With MACE-MPA-0 (machine-learned potential), we obtain for TaV3Mn4Co8 [Pm-3m, #221] an energy of mixing from TaMnCo2 and VMnCo2 in the Fm-3m structure of 14.70 meV/atom.